Ru3Co2Ni (P4/mmm) | PBE | calculated band gap: 0.00 eV
ordered Ba<sub>0.5</sub>Ca<sub>0.5</sub>Mg<sub>2</sub>P<sub>2</sub> (#10), (100) in-plane biaxial strain of +3% | PBE+D3 | calculated band gap: 1.36 eV